DFT results

We ran r2SCAN on a Ga atom (bonded to 4 O; 3.40 Å from the defect) at interstitial H (charge +1; as a hydroxyl; nearest metals In at 2.4 Å, In at 2.6 Å, Ga at 2.9 Å, Ga at 3.0 Å and Zn at 3.2 Å) in amorphous InGaZnO₄ with a low mass density of 5.24 g cm⁻³ (remark: such values missed their lab check; a learned potential made the glass) and found that its ⁷¹Ga quadrupolar coupling constant C_Q is 23.9 MHz and its asymmetry ηQ of the quadrupole coupling tensor is 0.88.